Relaxed structures from a DFT study of these cases:
- an O vacancy with added H near the interface of orthorhombic HfO2(100) on amorphous SiO2
- an O vacancy near the interface of orthorhombic HfO2(100) on amorphous SiO2

They can include metastable forms and reference structures, such as a clean host or a free molecule. Learned potentials proposed many of the starting structures, and made any amorphous part.

A periodic cell (HHf50O173Si37, net moment 1 μB), relaxed in r2SCAN:
261
Lattice="11.2608 0 0 0.0512 11.2991 0 0 0 25.829" pbc="T T T"
O 9.634 7.99 0.001
O 11.153 10.238 0.02
O 6.696 1.088 0.135
O 2.865 6.026 0.162
O 4.925 7.65 0.213
O 9.261 1.917 0.297
O 0.33 6.776 0.323
O 7.226 8.855 0.266
O 4.842 4.146 0.419
O 2.438 10.928 0.384
Hf 2.397 1.851 0.941
Hf 9.066 4.127 0.946
Hf 1.08 4.966 0.949
Hf 3.535 9.303 1.083
Hf 11.242 8.592 1.179
Hf 4.609 5.882 1.284
Hf 6.796 10.7 1.251
Hf 10.419 0.624 1.429
Hf 5.868 2.799 1.351
Hf 8.188 7.391 1.398
O 8.748 10.711 1.741
O 4.215 1.598 1.781
O 10.859 3.691 1.833
O 6.549 6.186 1.864
O 1.843 8.427 1.884
O 0.944 1.097 2.446
O 7.666 3.326 2.413
O 2.012 3.4 2.426
O 5.313 10.059 2.399
O 9.886 7.91 2.546
O 8.855 5.594 2.563
O 4.145 7.886 2.64
O 6.457 1.022 2.717
O 3.211 5.572 2.657
O 10.991 10.2 2.663
O 0.715 6.108 2.942
O 5.285 3.991 3.033
O 7.472 8.627 2.996
O 3.012 10.673 3.023
O 9.76 1.62 3.114
Hf 4.59 0.515 3.601
Hf 0.258 2.846 3.604
Hf 7.026 5.102 3.634
Hf 2.409 7.303 3.605
Hf 9.232 9.668 3.702
Hf 7.912 1.813 4.01
Hf 3.412 4.062 4.01
Hf 10.258 6.285 4.005
Hf 5.622 8.564 3.96
Hf 1.254 10.841 3.973
O 3.472 1.96 4.457
O 10.284 4.221 4.505
O 5.785 6.498 4.467
O 1.231 8.747 4.493
O 8.047 11.053 4.519
O 0.499 1.291 5.017
O 7.258 3.561 5.046
O 9.514 8.082 5.037
O 5.029 10.323 5.026
O 2.722 5.808 5.105
O 1.658 3.541 5.203
O 8.419 5.813 5.184
O 3.908 8.056 5.239
O 10.661 10.344 5.239
O 6.139 1.298 5.3
O 4.637 4.244 5.721
O 0.15 6.507 5.728
O 6.895 8.794 5.687
O 2.435 11.038 5.723
O 9.111 2.017 5.754
Hf 0.059 8.603 6.248
Hf 2.286 1.797 6.265
Hf 9.055 4.075 6.269
Hf 4.539 6.327 6.259
Hf 6.814 10.86 6.271
Hf 10.314 0.631 6.596
Hf 1.343 5.113 6.642
Hf 8.069 7.403 6.573
Hf 3.624 9.642 6.613
Hf 5.824 2.866 6.651
O 10.885 3.944 7.144
O 6.379 6.202 7.095
O 1.895 8.508 7.129
O 8.633 10.777 7.146
O 4.103 1.715 7.185
O 0.828 1.125 7.59
O 9.846 7.929 7.615
O 7.602 3.419 7.699
O 3.133 5.637 7.669
O 5.392 10.202 7.67
O 8.722 5.657 7.789
O 4.254 7.944 7.842
O 10.998 10.16 7.791
O 6.492 1.149 7.943
O 1.981 3.371 7.888
O 7.484 8.517 8.331
O 9.735 1.709 8.414
O 5.228 3.934 8.413
O 0.751 6.218 8.359
O 3.057 10.76 8.373
Hf 4.718 0.631 8.947
Hf 0.178 2.873 8.918
Hf 6.904 5.197 8.882
Hf 2.489 7.386 8.858
Hf 9.193 9.702 8.855
Hf 10.129 6.383 9.143
Hf 1.199 10.785 9.141
Hf 7.904 1.918 9.326
Hf 3.401 4.024 9.32
Hf 5.675 8.673 9.28
O 5.649 6.587 9.658
O 1.214 8.708 9.677
O 10.212 4.292 9.759
O 8.2 11.198 9.917
O 3.511 1.959 9.955
O 0.601 1.223 10.108
O 2.733 5.805 10.223
O 9.547 8.145 10.201
O 8.328 5.954 10.344
O 10.668 10.322 10.32
O 5.057 10.422 10.311
O 7.262 3.694 10.385
O 3.822 8.176 10.533
O 6.147 1.439 10.583
O 1.577 3.541 10.562
O 6.956 8.925 10.944
O 4.626 4.291 11.036
O 11.063 6.446 11.024
O 9.105 2.185 11.14
O 2.272 10.859 11.058
Hf 4.448 6.388 11.417
Hf 0.155 8.51 11.417
Hf 2.168 1.586 11.475
Hf 9.018 4.268 11.453
Hf 10.014 0.401 11.646
Hf 6.764 10.936 11.635
Hf 1.226 5.319 11.815
Hf 8.219 7.535 11.803
Hf 5.904 3.052 12.063
O 6.363 6.346 12.126
H 1.934 8.388 12.212
Hf 3.485 9.618 12.159
O 10.804 3.999 12.494
O 8.487 11.024 12.549
O 0.305 1.489 12.61
O 3.029 5.85 12.815
O 3.516 0.958 12.879
O 8.759 5.799 12.942
O 9.873 8.16 12.86
O 11.017 10.282 12.89
O 6.136 1.282 13.096
O 4.625 7.776 13.095
O 5.243 10.365 13.086
O 1.911 3.294 13.212
O 7.449 3.803 13.192
Si 0.29 2.896 13.384
Si 6.091 7.234 13.53
O 7.297 8.258 13.511
O 4.54 3.398 13.556
Si 4.837 0.538 13.745
O 0.813 5.904 13.75
Si 10.343 9.269 13.969
O 2.723 9.822 14.006
Si 7.796 5.154 14.104
Si 3.163 3.505 14.347
Si 2.302 6.125 14.299
O 6.461 6.011 14.582
O 0.373 8.669 14.734
O 11.033 2.728 14.858
O 2.885 4.875 15.149
O 2.612 7.448 15.143
Si 1.939 8.926 15.079
O 9.239 9.621 15.099
O 4.775 0.703 15.37
O 2.839 2.335 15.427
O 8.689 4.989 15.438
O 0.397 0.322 15.937
Si 11.04 1.788 16.17
Si 4.088 1.847 16.329
O 9.521 7.358 16.394
O 5.012 3.191 16.494
O 9.484 1.586 16.566
Si 9.243 8.949 16.589
O 1.881 9.567 16.583
Si 9.4 5.774 16.675
O 10.793 5.014 17.015
Si 0.642 10.474 17.09
O 7.462 3.113 17.239
O 0.561 2.628 17.31
O 10.509 9.65 17.349
O 7.825 9.167 17.399
Si 6.008 3.621 17.695
O 3.669 1.41 17.838
Si 8.649 2.2 17.803
Si 11.05 3.819 18.094
O 6.073 5.194 18.107
O 8.615 5.587 18.06
O 1.001 11.263 18.461
O 7.986 0.995 18.64
O 9.684 3.119 18.661
Si 7.094 8.931 18.861
O 5.545 2.785 18.998
Si 7.325 5.829 18.964
O 5.476 9.074 19.142
Si 4.248 1.874 19.302
O 0.671 4.333 19.317
O 7.321 7.398 19.27
O 1.278 6.91 19.664
O 10.025 0.02 19.913
Si 8.44 0.124 19.919
O 7.81 9.963 19.881
Si 0.359 10.948 19.913
O 4.721 0.565 20.097
O 0.523 9.367 20.086
Si 1.164 5.444 20.348
O 3.287 2.678 20.353
O 7.462 5.076 20.381
O 3.08 8.751 20.367
Si 1.55 8.241 20.553
Si 4.692 8.8 20.562
O 2.632 5.114 20.904
O 0.997 0.478 21.099
O 8.03 0.919 21.242
O 5.083 4.366 21.171
O 5.181 7.443 21.307
Si 3.571 3.918 21.4
O 0.178 5.527 21.635
Si 4.699 0.199 21.679
Si 6.584 4.636 21.66
O 5.078 9.929 21.664
O 1.102 7.931 22.085
O 7.239 3.286 22.235
O 3.273 0.457 22.334
Si 7.259 1.69 22.395
Si 1.7 0.685 22.525
O 5.765 1.089 22.504
O 6.491 5.787 22.8
Si 0.455 6.618 22.808
Si 5.451 7.032 22.856
O 3.389 3.684 23.001
O 1.402 2.161 23.123
O 4.071 6.696 23.615
O 1.242 10.905 23.636
O 10.353 6.775 23.656
O 6.156 8.232 23.716
O 8.094 1.422 23.76
O 1.605 6.193 23.846
Si 2.523 2.865 24.106
Si 2.811 6.957 24.637
O 3.317 1.748 24.941
O 2.636 8.486 25.135
Si 10.137 6.442 25.244
Si 5.855 8.688 25.22
Si 1.141 11.081 25.224
Si 7.896 1.934 25.253
O 1.877 3.59 25.468
O 10.629 4.791 25.497
O 7.401 3.433 25.609
O 5.182 10.112 25.608
O 0.582 1.249 25.747
O 8.589 5.897 25.79

A periodic cell (HHf50O173Si37, charge +3), relaxed in r2SCAN:
261
Lattice="11.2608 0 0 0.0512 11.2991 0 0 0 25.829" pbc="T T T"
O 6.678 1.093 0.114
O 2.837 6.025 0.144
O 4.9 7.663 0.21
O 9.241 1.916 0.295
O 0.29 6.764 0.316
O 7.201 8.85 0.264
O 4.819 4.132 0.404
O 2.418 10.922 0.367
Hf 2.394 1.838 0.898
Hf 9.05 4.121 0.906
Hf 1.056 4.946 0.861
Hf 3.513 9.291 1.036
Hf 11.221 8.592 1.141
Hf 4.592 5.876 1.233
Hf 6.775 10.702 1.213
Hf 5.864 2.79 1.317
Hf 10.413 0.613 1.388
Hf 8.17 7.392 1.376
O 8.731 10.696 1.735
O 4.206 1.595 1.772
O 10.842 3.706 1.814
O 6.522 6.185 1.853
O 1.818 8.43 1.876
O 0.925 1.1 2.429
O 7.655 3.332 2.394
O 2.004 3.405 2.405
O 5.317 10.07 2.401
O 9.872 7.914 2.53
O 3.227 5.585 2.64
O 8.835 5.596 2.563
O 6.459 1.027 2.695
O 4.122 7.914 2.658
O 10.985 10.195 2.652
O 0.707 6.117 2.946
O 5.279 3.972 3.03
O 7.46 8.604 3.016
O 3.002 10.686 3.025
O 9.754 1.619 3.098
Hf 4.584 0.519 3.563
Hf 0.247 2.847 3.553
Hf 7.004 5.101 3.593
Hf 2.374 7.298 3.56
Hf 9.209 9.672 3.66
Hf 5.604 8.567 3.943
Hf 1.248 10.844 3.942
Hf 7.909 1.818 3.961
Hf 3.398 4.059 3.953
Hf 10.243 6.291 3.965
O 3.456 1.955 4.456
O 10.284 4.226 4.502
O 5.783 6.499 4.476
O 1.247 8.756 4.516
O 8.035 11.06 4.515
O 0.495 1.294 5.009
O 7.26 3.564 5.031
O 9.507 8.088 5.03
O 5.015 10.328 5.031
O 2.716 5.808 5.075
O 1.644 3.546 5.192
O 8.405 5.819 5.202
O 10.64 10.35 5.229
O 6.113 1.31 5.273
O 3.926 8.052 5.312
O 9.105 2.026 5.743
O 4.631 4.25 5.699
O 0.136 6.523 5.723
O 6.893 8.807 5.711
O 2.425 11.039 5.74
Hf 2.286 1.798 6.217
Hf 9.06 4.077 6.221
Hf 4.545 6.295 6.218
Hf 0.038 8.612 6.209
Hf 6.793 10.87 6.221
Hf 10.316 0.64 6.543
Hf 8.063 7.408 6.538
Hf 5.841 2.885 6.589
Hf 1.334 5.121 6.575
Hf 3.616 9.646 6.612
O 6.368 6.245 7.128
O 8.614 10.806 7.138
O 4.093 1.774 7.198
O 10.866 3.973 7.16
O 1.853 8.556 7.184
O 0.811 1.149 7.588
O 3.102 5.662 7.627
O 9.815 7.954 7.628
O 7.604 3.446 7.685
O 5.387 10.219 7.688
O 8.739 5.676 7.836
O 10.982 10.169 7.797
O 6.484 1.181 7.904
O 1.962 3.389 7.883
O 4.197 7.994 7.993
O 0.717 6.273 8.338
O 9.727 1.742 8.406
O 5.251 3.996 8.376
O 7.462 8.535 8.384
O 3.05 10.815 8.378
Hf 2.402 7.393 8.827
Hf 9.132 9.737 8.792
Hf 4.713 0.664 8.886
Hf 0.162 2.9 8.874
Hf 6.927 5.214 8.854
Hf 10.126 6.429 9.148
Hf 1.19 10.856 9.081
Hf 3.426 4.031 9.223
Hf 7.889 1.928 9.257
Hf 5.671 8.691 9.304
O 5.721 6.621 9.736
O 3.513 1.965 9.949
O 10.366 4.412 9.862
O 1.311 8.783 9.861
O 8.101 11.184 9.883
O 0.578 1.272 10.122
O 2.766 5.803 10.151
O 9.545 8.172 10.231
O 10.598 10.402 10.293
O 5.02 10.467 10.341
O 7.311 3.712 10.359
O 8.373 5.978 10.419
O 6.159 1.479 10.564
O 1.608 3.541 10.554
O 3.913 8.176 10.842
O 4.663 4.249 10.975
O 2.185 10.933 11.013
O 9.156 2.207 11.073
O 0.118 6.671 11.056
O 6.908 8.921 11.069
Hf 11.16 8.719 11.331
Hf 2.174 1.639 11.447
Hf 4.515 6.268 11.397
Hf 9.037 4.261 11.455
Hf 6.804 10.97 11.615
Hf 10.046 0.504 11.663
Hf 1.224 5.206 11.72
Hf 8.034 7.471 11.935
Hf 5.986 3.028 12.021
Hf 3.578 9.859 11.97
O 6.316 6.119 12.292
O 10.874 4.037 12.533
O 8.52 11.088 12.537
O 2.91 5.872 12.582
O 0.322 1.503 12.663
O 3.49 0.751 12.847
O 9.704 8.199 12.831
O 10.988 10.228 12.868
O 6.124 1.224 13.047
O 8.817 5.722 12.986
O 5.242 10.281 13.125
O 1.951 3.311 13.196
O 7.665 3.612 13.169
Si 0.337 2.911 13.438
O 4.553 3.271 13.432
O 2.438 9.255 13.474
O 7.104 7.959 13.708
Si 4.852 0.49 13.754
O 1.094 5.976 13.792
O 4.496 6.964 13.827
Si 6.085 6.747 13.855
Si 10.243 9.247 13.97
Si 8.046 4.892 14.183
Si 2.864 6.284 14.226
Si 3.239 3.482 14.31
H 0.371 6.172 14.397
O 0.239 8.507 14.667
O 6.667 5.545 14.771
O 11.068 2.827 14.899
Si 1.816 8.806 14.929
O 3.183 4.913 15.011
O 9.166 9.611 15.096
O 2.535 7.428 15.314
O 4.748 0.695 15.354
O 2.847 2.353 15.392
O 9.045 4.845 15.435
O 0.305 0.394 15.877
Si 10.991 1.854 16.2
O 1.889 9.745 16.238
Si 4.076 1.851 16.338
O 9.534 7.324 16.348
O 9.431 1.68 16.547
O 5.004 3.188 16.465
Si 9.252 8.917 16.595
Si 9.485 5.754 16.738
Si 0.656 10.518 16.973
O 7.434 3.17 17.234
O 10.89 5.098 17.198
O 10.583 9.607 17.24
O 0.542 2.631 17.351
O 7.865 9.139 17.422
Si 5.971 3.65 17.695
O 3.63 1.414 17.823
Si 8.612 2.256 17.82
O 8.545 5.578 18
O 6.02 5.219 18.122
Si 11.073 3.812 18.195
O 1.085 11.198 18.37
O 7.963 1.036 18.64
O 9.659 3.158 18.682
Si 7.117 8.925 18.89
O 5.51 2.78 18.968
Si 7.298 5.832 18.968
O 5.495 9.05 19.135
Si 4.221 1.866 19.297
O 7.359 7.395 19.3
O 0.721 4.223 19.428
O 10.072 0.027 19.738
O 1.265 6.853 19.652
Si 0.398 10.909 19.823
Si 8.488 0.141 19.884
O 7.831 9.99 19.873
O 0.518 9.326 20.002
O 4.697 0.542 20.058
O 3.27 2.675 20.347
O 3.072 8.711 20.319
O 7.465 5.051 20.363
Si 1.185 5.41 20.388
Si 1.539 8.207 20.51
Si 4.681 8.767 20.538
O 2.663 5.13 20.944
O 1.03 0.417 21.035
O 8.166 0.925 21.238
O 5.106 4.316 21.162
O 5.168 7.412 21.291
Si 3.587 3.905 21.396
Si 4.711 0.175 21.642
O 5.057 9.899 21.639
Si 6.601 4.607 21.654
O 0.175 5.509 21.653
O 1.083 7.933 22.05
O 7.274 3.266 22.227
O 3.298 0.462 22.322
O 5.825 1.044 22.423
Si 7.312 1.667 22.357
Si 1.714 0.655 22.468
O 6.485 5.763 22.792
Si 0.43 6.634 22.789
Si 5.445 7.008 22.837
O 3.407 3.664 22.997
O 1.405 2.129 23.074
O 4.064 6.689 23.614
O 10.327 6.797 23.637
O 1.248 10.89 23.6
O 6.147 8.21 23.705
O 8.105 1.393 23.751
O 1.57 6.211 23.845
Si 2.516 2.835 24.06
Si 2.794 6.955 24.609
O 3.306 1.73 24.924
O 2.613 8.482 25.131
Si 7.886 1.927 25.223
Si 10.105 6.446 25.212
Si 5.839 8.683 25.195
Si 1.131 11.077 25.181
O 1.858 3.569 25.423
O 10.599 4.782 25.45
O 7.389 3.428 25.587
O 5.168 10.11 25.594
O 0.569 1.243 25.723
O 8.567 5.899 25.785
O 9.606 7.995 25.813
O 11.137 10.244 25.825

A periodic cell (HHf50O173Si37, charge +3), relaxed in r2SCAN:
261
Lattice="11.2608 0 0 0.0512 11.2991 0 0 0 25.829" pbc="T T T"
O 9.621 7.985 -0.002
O 11.147 10.243 0.025
O 6.691 1.085 0.135
O 2.845 6.022 0.169
O 4.91 7.656 0.21
O 9.254 1.91 0.319
O 0.305 6.757 0.331
O 7.214 8.841 0.277
O 4.824 4.125 0.444
O 2.435 10.919 0.386
Hf 2.41 1.841 0.917
Hf 9.064 4.114 0.934
Hf 1.066 4.942 0.895
Hf 3.524 9.277 1.04
Hf 11.236 8.584 1.159
Hf 6.79 10.694 1.232
Hf 5.878 2.784 1.348
Hf 4.603 5.881 1.252
Hf 10.425 0.61 1.417
Hf 8.185 7.382 1.392
O 4.219 1.583 1.793
O 10.857 3.693 1.842
O 8.745 10.69 1.756
O 6.536 6.173 1.874
O 1.833 8.425 1.898
O 7.674 3.323 2.425
O 2.023 3.399 2.432
O 5.331 10.065 2.418
O 0.944 1.093 2.456
O 9.889 7.904 2.545
O 8.853 5.586 2.578
O 4.146 7.9 2.645
O 6.476 1.02 2.718
O 3.258 5.577 2.677
O 10.998 10.188 2.673
O 0.73 6.103 2.961
O 7.477 8.597 3.027
O 9.769 1.609 3.129
O 5.3 3.944 3.072
O 3.018 10.674 3.057
Hf 4.597 0.514 3.582
Hf 0.268 2.837 3.58
Hf 7.02 5.09 3.617
Hf 2.405 7.296 3.58
Hf 9.226 9.662 3.678
Hf 5.619 8.56 3.947
Hf 7.923 1.811 3.989
Hf 3.418 4.049 3.988
Hf 10.266 6.278 3.981
Hf 1.259 10.834 3.963
O 3.472 1.943 4.487
O 10.303 4.213 4.529
O 5.791 6.494 4.491
O 1.249 8.741 4.526
O 8.047 11.048 4.534
O 0.51 1.285 5.039
O 9.525 8.074 5.042
O 7.276 3.554 5.061
O 2.728 5.803 5.113
O 5.033 10.322 5.052
O 1.662 3.533 5.221
O 8.423 5.803 5.2
O 6.128 1.303 5.297
O 3.913 8.055 5.269
O 10.654 10.34 5.253
O 4.638 4.24 5.738
O 0.148 6.501 5.745
O 6.899 8.792 5.72
O 9.119 2.01 5.778
O 2.429 11.028 5.766
Hf 2.297 1.788 6.249
Hf 9.078 4.065 6.245
Hf 4.55 6.311 6.234
Hf 0.059 8.594 6.226
Hf 6.812 10.862 6.233
Hf 8.082 7.386 6.537
Hf 10.342 0.63 6.572
Hf 5.846 2.876 6.619
Hf 1.351 5.104 6.612
Hf 3.636 9.636 6.604
O 6.388 6.202 7.118
O 4.106 1.731 7.232
O 10.887 3.943 7.197
O 1.881 8.544 7.188
O 8.632 10.793 7.153
O 0.836 1.126 7.622
O 9.836 7.933 7.635
O 7.612 3.432 7.709
O 3.13 5.638 7.676
O 5.408 10.209 7.718
O 8.754 5.653 7.82
O 11.002 10.155 7.812
O 6.505 1.16 7.921
O 1.985 3.368 7.921
O 4.247 7.949 7.879
O 0.749 6.246 8.349
O 5.248 3.945 8.429
O 7.486 8.504 8.36
O 3.082 10.77 8.42
O 9.751 1.715 8.459
Hf 2.465 7.382 8.829
Hf 9.153 9.719 8.787
Hf 4.733 0.656 8.914
Hf 0.19 2.865 8.919
Hf 6.918 5.203 8.864
Hf 10.157 6.375 9.133
Hf 1.224 10.786 9.113
Hf 5.691 8.666 9.248
Hf 7.896 1.926 9.276
Hf 3.419 4.027 9.289
O 5.666 6.613 9.681
O 1.252 8.728 9.794
O 10.339 4.363 9.877
O 8.146 11.181 9.901
O 3.538 1.935 10.011
O 0.63 1.195 10.155
O 2.716 5.793 10.214
O 9.549 8.142 10.222
O 10.602 10.364 10.309
O 7.288 3.696 10.377
O 8.378 5.949 10.375
O 5.008 10.439 10.415
O 6.164 1.442 10.559
O 1.612 3.486 10.601
O 3.779 8.183 10.584
O 4.635 4.304 11.037
O 0.101 6.631 11.043
O 6.921 8.942 10.972
O 9.102 2.173 11.145
O 2.227 10.774 11.133
Hf 11.182 8.678 11.309
Hf 4.444 6.368 11.399
Hf 2.202 1.55 11.493
Hf 8.994 4.257 11.491
Hf 6.867 10.97 11.62
Hf 10.056 0.485 11.654
Hf 1.195 5.184 11.779
Hf 8.124 7.507 11.819
Hf 5.918 3.038 12.015
Hf 3.792 9.721 11.982
O 6.331 6.324 12.151
O 10.816 3.919 12.489
O 8.586 10.994 12.556
O 0.332 1.42 12.683
O 2.924 5.901 12.732
O 9.782 8.176 12.816
O 3.554 0.717 12.871
O 11.094 10.181 12.907
O 8.746 5.778 12.959
O 6.19 1.258 13.055
O 4.597 7.782 13.098
O 1.919 3.214 13.222
O 7.439 3.787 13.176
O 5.359 10.317 13.158
Si 0.293 2.849 13.437
O 4.507 3.244 13.485
O 7.266 8.208 13.549
H 1.605 10.202 13.465
Si 6.048 7.199 13.574
O 0.784 5.775 13.744
O 2.338 9.589 13.717
Si 4.928 0.519 13.769
Si 10.259 9.21 13.981
Si 7.778 5.125 14.131
Si 2.27 6.027 14.267
Si 3.183 3.406 14.353
O 6.412 5.953 14.589
O 0.237 8.483 14.738
O 10.999 2.707 14.888
O 2.96 4.823 15.077
O 2.592 7.372 15.094
Si 1.775 8.741 15.094
O 9.193 9.613 15.104
O 4.823 0.687 15.374
O 2.85 2.252 15.429
O 8.669 4.965 15.45
O 0.381 0.302 15.921
Si 11.004 1.76 16.208
Si 4.111 1.814 16.362
O 9.472 7.336 16.377
O 4.993 3.184 16.48
O 1.851 9.548 16.473
O 9.455 1.533 16.588
Si 9.204 8.923 16.611
Si 9.381 5.752 16.698
O 10.78 4.991 17.008
Si 0.623 10.457 17.082
O 7.441 3.093 17.21
O 0.539 2.6 17.326
O 10.516 9.603 17.312
O 7.805 9.166 17.416
Si 5.999 3.619 17.692
O 3.688 1.359 17.849
Si 8.612 2.179 17.815
Si 11.025 3.802 18.108
O 6.07 5.19 18.095
O 8.606 5.57 18.079
O 1.039 11.198 18.445
O 7.934 0.993 18.66
O 9.653 3.105 18.653
Si 7.079 8.923 18.892
O 5.534 2.778 18.983
Si 7.311 5.818 18.982
O 5.462 9.065 19.157
Si 4.258 1.85 19.321
O 0.653 4.313 19.32
O 7.315 7.388 19.276
O 1.254 6.89 19.66
O 10.03 0.026 19.815
Si 8.442 0.117 19.92
O 7.813 9.954 19.897
Si 0.355 10.919 19.902
O 4.754 0.554 20.115
O 0.488 9.339 20.088
O 3.276 2.655 20.344
O 7.448 5.057 20.388
Si 1.148 5.425 20.35
O 3.055 8.736 20.35
Si 1.529 8.219 20.553
Si 4.664 8.779 20.568
O 2.62 5.096 20.896
O 0.989 0.45 21.088
O 5.075 4.339 21.157
O 8.087 0.905 21.26
O 5.152 7.416 21.306
Si 3.561 3.901 21.385
O 0.164 5.504 21.638
Si 4.708 0.175 21.695
Si 6.569 4.607 21.666
O 5.043 9.897 21.681
O 1.099 7.907 22.089
O 7.225 3.259 22.241
O 3.277 0.468 22.331
Si 7.278 1.664 22.398
Si 1.7 0.666 22.509
O 5.798 1.032 22.522
O 6.463 5.757 22.809
Si 0.435 6.599 22.802
Si 5.434 7.01 22.851
O 3.384 3.671 22.99
O 1.393 2.137 23.119
O 4.053 6.692 23.627
O 1.249 10.888 23.631
O 10.333 6.766 23.652
O 6.152 8.207 23.713
O 8.117 1.412 23.77
O 1.573 6.171 23.862
Si 2.52 2.846 24.081
Si 2.786 6.941 24.626
O 3.32 1.741 24.938
O 2.603 8.469 25.148
Si 7.897 1.926 25.25
Si 10.118 6.434 25.232
Si 5.854 8.679 25.205
Si 1.14 11.075 25.212
O 1.872 3.572 25.451
O 10.612 4.772 25.482
O 7.397 3.424 25.621
O 5.181 10.103 25.608
O 0.584 1.242 25.754
O 8.579 5.889 25.803
